First-principles data

- CoCuAl3 in I4mm, +2% (001) biaxial strain: CHGNet 0.3.0 (machine-learned potential) energy relative to the unstrained cell 2.102 meV/atom, mean in-plane stress, positive in tension 1.292 GPa
- hcp La in P6_3/mmc, +1% (0001) biaxial strain: LDA (remark: doubtful) energy relative to the unstrained cell 0.769 meV/atom
- LiMg6InO8 in P4/mmm, +1.5% (110) biaxial strain, out-of-plane dimension fixed: LAK (remark: doubtful: it includes the strain energy of another functional's geometry) energy relative to the unstrained cell 11.00 meV/atom
- InGa3Sb4 in P3m1, -3% (0001) biaxial strain: PET-OMat-S (machine-learned potential) energy relative to the unstrained cell 17.12 meV/atom, mean in-plane stress, positive in tension -3.001 GPa
- Li2CdMn3O8 in R-3m, +3% (11-20) biaxial strain: MACE-MPA-0 (machine-learned potential) energy relative to the unstrained cell 11.91 meV/atom, mean in-plane stress, positive in tension 5.167 GPa
- GeSi3 in C2, -3% (001) biaxial strain: MACE-MPA-0 (machine-learned potential) energy relative to the unstrained cell 14.74 meV/atom, mean in-plane stress, positive in tension -3.589 GPa
- Pt3NiGe2Si2 in Pm, -0.8% (010) biaxial strain: SevenNet-0 (machine-learned potential) energy relative to the unstrained cell 0.546 meV/atom, mean in-plane stress, positive in tension -0.700 GPa
- Sn4Ge3Si5 in Cm, +2% (100) biaxial strain: GFN1-xTB (tight binding) energy relative to the unstrained cell 5.316 meV/atom, mean in-plane stress, positive in tension 1.595 GPa
- TaZn2 in Fd-3m, -1% uniaxial strain parallel to [111]: LDA (VWN) (remark: doubtful: it includes the strain energy of another functional's geometry) energy relative to the unstrained cell -4.230 meV/atom
- Cu2CdSnO4 in C2/m, +2% (001) biaxial strain: MACE-MPA-0+D3(BJ) (machine-learned potential) energy relative to the unstrained cell 6.787 meV/atom, mean in-plane stress, positive in tension 3.782 GPa
- SnSi7 in P-43m, +1% (001) biaxial strain: MACE-MPA-0 (machine-learned potential) energy relative to the unstrained cell 1.690 meV/atom, mean in-plane stress, positive in tension 1.211 GPa
- AgAl4 in P-6m2, +2% (11-20) biaxial strain: PET-MAD-S 1.6 (machine-learned potential) energy relative to the unstrained cell 5.268 meV/atom, mean in-plane stress, positive in tension 2.592 GPa
- anhydrite (CaSO4), +1.6% uniaxial strain parallel to [100]: r²SCAN energy relative to the unstrained cell 0.954 meV/atom, uniaxial stress, positive in tension 1.933 GPa
- Zn2SnGeO6 in R3, +2.25% (0001) biaxial strain: MACE-MPA-0 (machine-learned potential) energy relative to the unstrained cell 12.22 meV/atom, mean in-plane stress, positive in tension 7.623 GPa
- Al2AsSb in P-4m2, -1% uniaxial strain parallel to [110]: GGA-PBEsol energy relative to the unstrained cell 0.502 meV/atom, uniaxial stress, positive in tension -0.608 GPa
- GaAlAsSb in R3m, -2% (10-10) biaxial strain: GGA-PBEsol energy relative to the unstrained cell 8.461 meV/atom, mean in-plane stress, positive in tension -2.608 GPa